DFT results

r²SCAN gives FeCoIrAl [P4/nmm, no. 129] a net magnetic moment of 1.25 μB per atom.